Simulation summary

Compound	System	Theory	Remark	Mean length of the stretching bonds [Å]	Cartesian force constant between the bond's two atoms (along the bond) [eV/Å²]	Hydrogen-bond length from H to O [Å]
hydroxylated α-quartz SiO2(0001) with 9.7 geminal Si–OH per nm²	band of the O-H stretch of hydrogen-bonded OH bonded to Si (the lower in wavenumber of 2 such; one mode per cell) at the reacting site after the step O-H* + SiMe3(NMe2) → O-SiMe3* + HNMe2, 1.4 nm² cell	r2SCAN+rVV10	the product may have lower forms	0.984	39.2	1.73